Computed values

| Compound | Case | Theory | net spin moment [Bohr magnetons per atom] |
|---|---|---|---|
| VPd₃ | slab model of the (111) surface, with a thickness of about 11 Å | DFT-r2SCAN | 0.43 |